[r2SCAN+rVV10] tetragonal CsIr2B2 in P4/mmm, tetragonal: volume = 20 Å³ per atom
[r2SCAN+rVV10] trigonal EuTiW17S35 in P3m1, trigonal (remark: the magnetic order is undecided): largest atomic moment = 6.68 μB, magnetisation = 0.08 T, lead of parallel spins over the best other order = 0.0 meV per magnetic atom
[DFT (r2SCAN)] Ca4MgO5 in R-3m: net magnetic moment = 0.0 μB per atom
[hybrid DFT (HSE06)] orthorhombic MgBe2SeS2 in Imm2, orthorhombic: complexity factor of the holes in HSE06 = 4.8, hole mass in HSE06, in the lightest direction = 0.26 mₑ, hole mass in HSE06, in the heaviest direction = 7.65 mₑ, least vertical distance from the holes' band to the next, near its edge, in HSE06 = 0.63 eV, assured complexity factor of the holes in HSE06 = 4.2, assured density-of-states mass of the holes in HSE06 = 1.80 mₑ
[DFT (r2SCAN)] tetragonal In3GaN4 in I-42m, tetragonal: shear modulus = 66 GPa, Young's modulus = 172 GPa
[DFT (r2SCAN)] tetragonal Li2GaAlGe2 in P-4m2, tetragonal: shear modulus = 55 GPa, Young's modulus = 126 GPa
[DFT (r2SCAN)] rhombohedral LuGaF6 in R-3, rhombohedral: calculated band gap = 6.7 eV
[r2SCAN+U] orthorhombic cupric tungstate (CuWO4) in Cmmm, orthorhombic: density = 7.50 g/cm³, energy above competing phases = 90 meV/atom [observed: CuWO4 (P-1): density = 7.5 g/cm³ (298 K)]
[HSEsol] tetragonal LiGdHg16Be2Se20 in P-4, tetragonal: volume = 27 Å³ per atom
[band alignment in G0W0 (on r2SCAN's bands)] trigonal LiTm2PS2(0001) surface in P-3m1, trigonal, against: TiO2 (remark: 4f levels left out): barrier for holes from rutile TiO2 by G0W0 = -3.52 eV, limiting barrier from rutile TiO2 by G0W0 = -3.52 eV
[hybrid DFT (HSE06)] tetragonal rutile tin(IV) oxide: formation energy = -1.7 eV per atom [observed: formation enthalpy = -581 kJ/mol (tetragonal, 293 K)]
[r2SCAN+rVV10] orthorhombic caesium perrhenate (CsReO4) in Pbcn, orthorhombic: density = 4.90 g/cm³, energy above competing phases = 29 meV/atom, cohesive energy = 5.40 eV/atom [observed: CsReO4 (orthorhombic H0_4, Pnma): density = 4.99 g/cm³]
[DFT (r2SCAN)] B2AsP in Cmmm: shear modulus = 119 GPa, Young's modulus = 279 GPa
[DFT (r2SCAN)] Ca4MgIr2ICl in I4/mcm: volume = 26 Å³ per atom
[r2SCAN+rVV10] orthorhombic NbMoTe3I in Pmmn, orthorhombic: volume = 27 Å³ per atom
[derived from HSE06, and from the study of a defect (r2SCAN+rVV10, against HSE06's band edges, with one trapped carrier's self-interaction removed)] Cs4Sb4TeSe4S3 in P-1, Sn on Sb's site: distance of the dopant's acceptor level from the nearer band edge = 0.92 eV